Calculated properties

- BaMg2PtAl (P4/mmm): DFT-r2SCAN Ba 5d partial density of states at the Fermi level per eV per Ba atom 0.46, Pt 5d partial density of states at the Fermi level per eV per Pt atom 0.13, Al 3p partial density of states at the Fermi level per eV per Al atom 0.24
- SrIr2In9 (P6/mmm): DFT-r2SCAN density of states at the Fermi energy including spin-orbit interaction 0.18 per eV per atom
- SrPtAs2 (Cmcm): DFT-r2SCAN bulk modulus 85 GPa
- Ba2FeCmO6 (Fm-3m): r2SCAN+U interband imaginary permittivity ε″ at 0.5 eV 15, interband imaginary permittivity ε″ at 0.75 eV 5.8, interband imaginary permittivity ε″ at 1 eV 3.4, interband imaginary permittivity ε″ at 1.25 eV 11, interband imaginary permittivity ε″ at 1.5 eV 8.0, interband imaginary permittivity ε″ at 2 eV 2.5
- Fr2PdO2 (Immm): DFT-r2SCAN average Bader charge of Fr 0.79 e, average Bader charge of Pd 0.63 e, average Bader charge of O -1.11 e
- YZrFe2Ge2C (Cm): DFT-r2SCAN (remark: metallic, and in good metals electrons carry most of the heat) ratio of bulk to shear moduli (K/G) 1.66, longitudinal sound velocity 5.87 km s⁻¹, shear sound velocity 3.40 km s⁻¹, mean sound speed 3.77 km s⁻¹, Debye temperature (ΘD) 449 K, minimum lattice thermal conductivity 1.1 W m⁻¹ K⁻¹
- La2ScSn (P4/mmm): DFT-r2SCAN mean atomic volume 29 Å^3/atom
- SmMoO4F (P2_1/c): DFT-r2SCAN single-crystal elastic constant C46 4.5 GPa
- NbFeP (Pnma): DFT-r2SCAN C_abs/V of a small sphere in water (400–700 nm) 10 μm²/μm³, C_abs/V of a small sphere in water (700–1350 nm) 2.8 μm²/μm³
- LaScIr (P4/nmm), 193Ir Mössbauer parameters: DFT-r2SCAN isomeric shift of iridium referred to Ir metal 2.49 mm/s
- Ca5Ni2As (I4/mcm): DFT-r2SCAN N(EF) 0.36 per eV per atom
- Y3AuGa3Ge2 (P-62m): DFT-r2SCAN interband imaginary permittivity ε″ at 3 eV 17, interband imaginary permittivity ε″ at 5 eV 6.8